Calculated properties

| Crystal | Symmetry | System | Theory | Remark | Result |
|---|---|---|---|---|---|
| CsGdTe4 | P4/nbm, tetragonal | temperature: 300 K | r2SCAN+rVV10 | - | a-axis phonon thermal conductivity κ_ph 1.4 W/m-K; b-direction phonon thermal conductivity k_ph 1.4 W/m-K; κ_L along c 0.62 W/m-K |
| CaFeO2 | P-421m, tetragonal | temperature: 300 K | r2SCAN+U | - | lattice thermal conductivity 8.7 W/m-K; isotopically pure lattice thermal conductivity 8.7 W/m-K; phonon thermal conductivity for a grain size of 100 nm 6.0 W/m-K; thermal diffusivity due to phonons 3.2 mm²/s; heat capacity at constant volume (C_v) 2.69 MJ/(m³ K); specific-heat-weighted anharmonic phonon linewidth in percent of frequency 2.5 |
| VSe3 | P21/m, monoclinic | temperature: 300 K | r2SCAN+rVV10 | - | a-axis phonon thermal conductivity κ_ph 0.86 W/m-K; b-direction phonon thermal conductivity k_ph 8.1 W/m-K; κ_L along c 1.1 W/m-K |
| YSbSe3 | P21/m, monoclinic | temperature: 300 K | r2SCAN+rVV10 | - | lattice thermal conductivity 3.2 W/m-K; isotopically pure lattice thermal conductivity 3.2 W/m-K; phonon thermal conductivity for a grain size of 100 nm 2.0 W/m-K; thermal diffusivity due to phonons 2.2 mm²/s; heat capacity at constant volume (C_v) 1.41 MJ/(m³ K); specific-heat-weighted anharmonic phonon linewidth in percent of frequency 1.4 |
| Cr4SnSe8 | R-3m | at 300 K | r²SCAN | metallic, and in good metals electrons carry most of the heat; the lattice part leaves out scattering by electrons, so may be too high | a-axis phonon thermal conductivity κ_ph 2.9 W/m-K; b-direction phonon thermal conductivity k_ph 2.9 W/m-K; κ_L along c 0.92 W/m-K |
| Tl2MnHf2Se6 | C2/m, monoclinic | temperature: 300 K | r2SCAN+rVV10 | - | a-axis phonon thermal conductivity κ_ph 0.93 W/m-K; b-direction phonon thermal conductivity k_ph 0.75 W/m-K; κ_L along c 0.64 W/m-K |
| Ca3Mg2Cu2As4 | P-3m1, trigonal | temperature: 300 K | r²SCAN | - | lattice thermal conductivity 4.0 W/m-K; isotopically pure lattice thermal conductivity 4.0 W/m-K; phonon thermal conductivity for a grain size of 100 nm 2.9 W/m-K; thermal diffusivity due to phonons 2.2 mm²/s; heat capacity at constant volume (C_v) 1.83 MJ/(m³ K); specific-heat-weighted anharmonic phonon linewidth in percent of frequency 1.2 |
| LiGaGeO4 | R-3 | at 300 K | r²SCAN | - | lattice thermal conductivity 6.9 W/m-K; isotopically pure lattice thermal conductivity 6.9 W/m-K; phonon thermal conductivity for a grain size of 100 nm 3.9 W/m-K; thermal diffusivity due to phonons 2.9 mm²/s; heat capacity at constant volume (C_v) 2.37 MJ/(m³ K); specific-heat-weighted anharmonic phonon linewidth in percent of frequency 1.3 |